First-principles data

Hf4SiB7 (P-6m2); r2SCAN; formation energy: -0.85 eV per atom
Sc2CoIn (P4/mmm); r2SCAN; formation energy: -0.47 eV per atom
CuSc6N4 (I4/mmm); r2SCAN; formation energy: -1.61 eV per atom
TiVO3 (R-3); r2SCAN; formation energy: -2.99 eV per atom